Computed values

crystal & system & functional & remark & quadrupole coupling C_Q of ⁶⁷Zn [MHz] \\
\hline
amorphous Ga-Zn oxide (Ga:Zn = 1:5) & Zn atom (bonded to 4 O at 1.99 to 2.05 Å), defect-free, quenched sample 7 & r2SCAN with semicore states & such values missed their lab check; a learned potential made the glass & 31.9 \\